DFT results

We ran r²SCAN+rVV10 on cerium-doped HfO2, monoclinic P21/c polymorph, 12.5% cation-site doping (in-plane cell vectors of the polar phase's (111) plane scaled by +2% biaxial strain, own orientation of lowest energy, one special quasi-random Hf28Ce4O64 cell) and found that its mean Bader net atomic charge on cerium is 2.40 e.